monoclinic B3CaCo4GaSr [C2, No. 5] was studied in DFT-PBEsol, where its V/N equals 13.5 Å³/atom.

Within sX-LDA, a neutral missing Mg atom (next to 1 Cu, 2 Ir, 5 La and 4 Mg) in orthorhombic CuIrLa2Mg4 [Amm2, No. 38] (24 atoms per supercell) is found to have an electronic DOS in a window of about ±0.4 eV centered on the Fermi energy of 0.576 states/eV per atom.